Crystal & Symmetry & System & Method & Remark & Result & expt. \\
\hline
PtV2S6 & C2/m & +2% uniaxial strain along [010], other dimensions held & HSE06+D3(BJ) & - & density of electronic states g(E) within roughly 0.2 eV on either side of the Fermi level 0.145 states/eV per atom & - \\
C20H12N4NiS8 & P-1 & at 4 GPa & r2SCAN+D3(BJ) & - & density of electronic states g(E) within roughly 0.4 eV on either side of the Fermi level 0.090 states/eV per atom; spin polarisation of the electronic states near the Fermi level -11.93 %; max. atomic spin moment m_s 0.234 μ_B & - \\
Cr2Ir & Fd-3m, cubic & +1% biaxial strain in the (001) plane, other dimensions held & PBEsol & - & density of electronic states g(E) within roughly 0.2 eV on either side of the Fermi level 0.786 states/eV per atom; total energy per atom referenced to zero strain 5.238 meV atom⁻¹; direction-averaged in-plane stress σ_ip (positive for tension) 6.750 GPa & - \\
HfWO4 & P4/nmm, tetragonal & +2% biaxial strain in the (001) plane, other dimensions held & PBEsol & - & density of electronic states g(E) within roughly 0.4 eV on either side of the Fermi level 0.676 states/eV per atom; total energy per atom referenced to zero strain 17.63 meV atom⁻¹; direction-averaged in-plane stress σ_ip (positive for tension) 13.95 GPa & - \\
SnSe2 (tin diselenide) & Fd-3m, cubic & - & rSCAN & - & enthalpy of formation -0.41 eV per atom & SnSe2 (P-3m1): formation enthalpy -125 kJ/mol (298 K) \\
K2Ti4O9 (potassium tetratitanate) & C2/m, monoclinic & +2.4% uniaxial strain along [010], other dimensions held & HSE06 & doubtful & hole effective mass (harmonic mean over directions) 4.391 m0 & - \\
BaSrLi2P2 & P-3m1, trigonal & - & MS-PBEl & - & electron band mass 0.52 m0 & - \\
C6H8O4 & P1, triclinic & at 3 GPa & TASK & doubtful: the cell's symmetry or starting geometry may have kept it from a lower structure & hole effective mass (harmonic mean over directions) 4.299 m0 & - \\
BaYNaTe3 & Cmcm, orthorhombic & - & HSE06 & - & calculated bandgap 1.60 eV & - \\
BaCaNH & P63mc, hexagonal & - & LAK & - & enthalpy of formation -0.59 eV per atom & - \\
Nb2MoO8 & Cmm2 & +3% biaxial strain in the (001) plane & r2SCAN & doubtful & electron band mass 2.59 m0 & - \\
Zn2SeO & P-4m2, tetragonal & - & r2SCAN & - & electron band mass 0.13 m0 & - \\